First-principles data

According to HSE06 ΔSCF on r²SCAN+rVV10 geometries, a surface Zr atom (bonded to 6 O, and to Cl of the adsorbate; 1.2 Å below the adsorbate-free surface's top heavy atom) beside the adsorbed product of the step O-H* + TaCl5 → O-TaCl4* + HCl on hydroxylated m-ZrO₂(1̄11) slab with 4.5 bridge-bonded OH per nm² of surface (areal coverage of 0.75 per square nanometer) (remark: its lab check passed, but had no case like this; the product may have lower forms; less sure for a transition metal in a compound) has a Zr 3d5/2 chemical shift referenced to the substrate's own Zr 3d5/2 line of 0.35 eV.